First-principles data

clean Ru(0001), reaction Ru(chd)(CO)3 → C9H7O3Ru* + H* (by C-H scission; Ru(chd)(CO)3 = tricarbonyl(1,3-cyclohexadiene)ruthenium) at a full inhibitor layer of ethanol (bound by EtOH → C2H5O* + ½ H2; 5.7 per nm²), 1.57 nm² cell by rev-vdW-DF2//r2SCAN+rVV10 (remark: not checked against measurements; no path to this product was searched; the inhibitors move aside, over an unknown barrier) => energy change of reaction from isolated reactants to adsorbed products -1.28 eV
dissociation of adsorbed HCOOH into adsorbed COOH and H on Br-precovered Mo(110) (5.3 Br atoms per nm²), 1.12 nm² cell by rev-vdW-DF2 (remark: not checked against measurements; the layer rearranges into a higher form than its reference, and a lower one may exist) => ΔE_rxn (species adsorbed separately) -0.59 eV